Simulation summary

With PBEsol on HSE06 geometries, we obtain for N on O's site next to a vacancy of O in alpha-Al2O3 (R-3c) (charge 0, spin 1/2, about C1 symmetry, nucleus: Al with 5 O at 1.85 to 1.94 Å, with the most spin) (remark: the isotropic part lacks core polarization) a ²⁷Al isotropic hyperfine coupling constant of 222 MHz and a ²⁷Al anisotropic hyperfine constant b (A∥ = a + 2b) of 15.8 MHz.
With r2SCAN on HSE06 geometries, we obtain for the point defect As_N in aluminum nitride (charge +1, spin 1/2, about C3v symmetry, nucleus: Al with 4 N at 1.90 to 1.91 Å, 3.13 Å from the atom with the most spin) (remark: the isotropic part lacks core polarization) a ²⁷Al isotropic hyperfine coupling constant of 4.96 MHz and a ²⁷Al anisotropic hyperfine constant b (A∥ = a + 2b) of 0.15 MHz.